DFT results

RPA@PBEsol on r²SCAN+rVV10 geometries predicts that an α-In2Se3-type monolayer of AlInSe3 (Se-Al-Se-In-Se from the bottom) (the polar form is the one with its fourfold metal below, uniform polarization reversal at fixed lattice) (remark: not checked against measurements; not at this method's own saddle) has a switching barrier (from the polar form) of 212.01 meV per 5-atom cell.